DFT results

a-GaZnO (Ga:Zn = 1:1), O atom (neighbours Ga at 1.85 Å (which has 4 O), Ga at 1.86 Å (4 O), Ga at 1.88 Å (4 O); H at 2.22 Å; 2.22 Å from the defect) at interstitial H (charge 0; as H on metal; nearest metals Zn at 1.8 Å, Ga at 2.6 Å, Ga at 2.7 Å, Ga at 2.8 Å and Ga at 2.9 Å) by r2SCAN meta-GGA (remark: a learned potential made the glass; this form is never the stable one in HSE06) -> ¹⁷O Fermi contact term -30.7 MHz, ¹⁷O hyperfine principal value (smallest in magnitude) -18.8 MHz, intermediate-magnitude principal value of the ¹⁷O hyperfine tensor -18.9 MHz, largest-magnitude principal value of the ¹⁷O hyperfine tensor -54.3 MHz